InAl3As4 (P-43m), interstitial Mo, an ordered alloy; DD-RSH-CAM (remark: a lower state may be missing; a further charge may be stable; this method missed its lab check); lower end of the stable charge-state range 0.00 e
a-InGaZnO (In:Ga:Zn = 1:4:1), In atom (bonded to 5 O at 2.08 to 2.29 Å), defect-free, quenched sample 5; r²SCAN with semicore states (remark: such values missed their lab check, which had only other elements; a learned potential made the glass); C_Q(¹¹⁵In) -296 MHz
aqueous conversion of [VCl2(OH)2(H2O)2]⁻ (octahedral, triplet) to [VCl2(OH)2]⁻ (tetrahedral, triplet), balanced by liquid water; ωB97M-V/SMD//B3LYP-D4 with no outer waters (remark: not checked against measurements); ΔG°(25 °C) 13.3 kJ mol⁻¹
one titanium atom adsorbed on the bare (001) face of β-phase Mo2N; transition-state theory on r²SCAN+rVV10 with rev-vdW-DF2's prefactor (remark: this method missed its lab check on barriers; the slab's magnetism may be an artefact); single-path hopping rate in the most favourable direction at 25 °C 26 s⁻¹; single-path hopping rate in the most favourable direction at 100 °C 4700 s⁻¹; single-path hopping rate in the most favourable direction at 250 °C 1.7e+06 s⁻¹; single-path hopping rate in the most favourable direction at 400 °C 4.5e+07 s⁻¹
gaseous PtF(acac), name: (acetylacetonato)fluoroplatinum; G0W0@ωB97X-D3(BJ)//ωB97X-D3(BJ) (remark: not checked against measurements); electron binding energy of occupied level 25, numbered downward from the highest with degenerate levels taken together 25.4 eV; electron binding energy of occupied level 26, numbered downward from the highest with degenerate levels taken together 32.6 eV; electron binding energy of occupied level 27, numbered downward from the highest with degenerate levels taken together 33.2 eV
gas-phase reaction Nb(CH3)3Cl2 + HCOOH → Nb(HCOO)(CH3)3Cl + HCl; ωB97X-D3(BJ); length of the reacting Nb–Cl bond in the first reactant 2.32 Å; Nb–Cl Mayer bond order in the first reactant (reacting bond) 1.15; Hirshfeld charge of Nb in the first reactant 0.79 e; reacting H-O bond distance in reactant 2 0.97 Å; second-reactant Mayer bond order for the H–O bond that undergoes reaction 0.95
O3 adsorbed on Ir(111) precovered with 1.9 hfac per nm², 1.61 nm² cell, hfac: hexafluoroacetylacetonate; RPBE//rev-vdW-DF2 (remark: the same calculation in rev-vdW-DF2 missed its lab check on clean surfaces; the layer rearranges into a higher form than its reference, and a lower one may exist; an adsorbed state may be short-lived; it may split as it lands; the clean surface was searched harder than the layer; the clean surface's cell may differ in width); shift in adsorption energy vs. the clean surface (positive if weaker) 0.67 eV
wurtzite aluminium nitride, Si at the Al position adjacent to a missing Al atom, net spin 3 μB at charge +1 and 2 μB at charge 0; DD-r²SCAN (remark: the spin is unsure; such values missed their lab check); Franck–Condon relaxation energy in charge state +1 after a vertical transition from charge state 0 0.76 eV; Huang–Rhys S of the final charge state +1 after a vertical transition at the geometry of charge state 0 10; effective vibrational energy ħΩ of the charge +1 state along the +1/0 configuration coordinate 64 meV; Franck–Condon relaxation energy in charge state 0 after a vertical transition from charge state +1 0.67 eV; Huang–Rhys S of the final charge state 0 after a vertical transition at the geometry of charge state +1 8.9; effective vibrational energy ħΩ of the charge 0 state along the +1/0 configuration coordinate 66 meV
SiH3Cl/Si-terminated NbSi2(10-12) with an Br precoverage of 6.5 nm⁻², 1.53 nm² cell; RPBE//rev-vdW-DF2 (remark: the same calculation in rev-vdW-DF2 missed its lab check on clean surfaces; the surface itself rearranges); adsorption energy E_ads (negative = bound) 0.22 eV
Ga-Zn-O in the amorphous phase (Ga:Zn at. ratio 1:1), O atom (neighbours Ga at 1.81 Å (which has 4 O), Ga at 1.84 Å (4 O), Zn at 2.11 Å (4 O); 3.52 Å from the defect) at an O vacancy (charge +2; the missing O was bonded to 2 Ga and 1 Zn; nearest metals Zn at 2.5 Å, Ga at 2.9 Å, Ga at 2.9 Å, Zn at 2.9 Å and Ga at 3.1 Å); LAK with a full core hole on r²SCAN geometries (remark: such values missed their lab check; a learned potential made the glass; includes a lasting rearrangement of the glass); change in oxygen K-edge X-ray absorption onset energy from that of the same atom without the defect -1.00 eV; O K-edge absorption centroid shift relative to the same atom without the defect -0.33 eV
polar orthorhombic (Pca21) HfO2 with Gd on 6.25% of the cation sites and compensating vacancies on 1.56% of the O sites, (001) film at 0% biaxial strain, one quasi-random Hf30Gd2O63 cell, lowest unconstrained path found for polarization reversal in 32 formula units; r2SCAN (remark: not checked against measurements; the path passes a structure below both polar states); ΔEsw (switching barrier) 33.4 meV per formula unit
diamond cubic elemental silicon (No. 227), Au substitutional adjacent to a Sb substitutional, charge -1, spin 1/2, about Cs symmetry, nucleus: Si with 3 Si at 2.32 to 2.33 Å and 1 Au at 2.35 Å, 2.35 Å from the atom with the most spin; DD-PBE0 on HSE06 geometries; site spin magnetisation (Voronoi-cell integration) 0.015 electrons